With ωB97M-V//ωB97X-D3(BJ), we obtain for gaseous Ni(OH)(hfac) (name: (hexafluoroacetylacetonato)(hydroxo)nickel) (remark: a ground state's spin is unsure; spin-contaminated) a change in the cation's energy on relaxing from the neutral's geometry of -0.40 eV.